At the rev-vdW-DF2 level, A15 Mo3Si (space group Pm-3n) shows a maximum phonon frequency without LO-TO splitting of 347 cm^-1, a zero-point energy of 0.042 eV atom⁻¹ and a vibrational entropy S_vib(298 K), per mol f.u. of 103.0 J/(mol K).
According to rev-vdW-DF2, Pd₇P₃ (space group No. 148) has a maximum phonon frequency without LO-TO splitting of 396 cm^-1, a zero-point energy of 0.031 eV atom⁻¹ and a vibrational entropy S_vib(298 K), per mol f.u. of 360.6 J/(mol K).
At the rev-vdW-DF2 level, WF₆ (space group No. 62) (remark: has imaginary modes) shows a maximum phonon frequency without LO-TO splitting of 736 cm^-1, a zero-point energy of 0.057 eV atom⁻¹ and a vibrational entropy S_vib(298 K), per mol f.u. of 208.7 J/(mol K).
According to rev-vdW-DF2, Pd₅Al₃ (space group No. 55) has a maximum phonon frequency without LO-TO splitting of 336 cm^-1, a zero-point energy of 0.033 eV atom⁻¹ and a vibrational entropy S_vib(298 K), per mol f.u. of 263.7 J/(mol K).
At the rev-vdW-DF2 level, Magnéli phase V₄O₇ (remark: open d shells are described poorly without a U) shows a maximum phonon frequency without LO-TO splitting of 621 cm^-1, a zero-point energy of 0.066 eV atom⁻¹ and a vibrational entropy S_vib(298 K), per mol f.u. of 184.9 J/(mol K).
According to rev-vdW-DF2, body-centered cubic V (remark: has imaginary modes) has a maximum phonon frequency without LO-TO splitting of 272 cm^-1, a zero-point energy of 0.033 eV atom⁻¹ and a vibrational entropy S_vib(298 K), per mol f.u. of 31.2 J/(mol K).
According to rev-vdW-DF2, VF₅ (space group No. 62) (remark: has imaginary modes) has a maximum phonon frequency without LO-TO splitting of 812 cm^-1, a zero-point energy of 0.060 eV atom⁻¹ and a vibrational entropy S_vib(298 K), per mol f.u. of 154.6 J/(mol K).
At the rev-vdW-DF2 level, Ta₅B₆ (space group No. 65) shows a maximum phonon frequency without LO-TO splitting of 772 cm^-1, a zero-point energy of 0.073 eV atom⁻¹ and a vibrational entropy S_vib(298 K), per mol f.u. of 198.5 J/(mol K).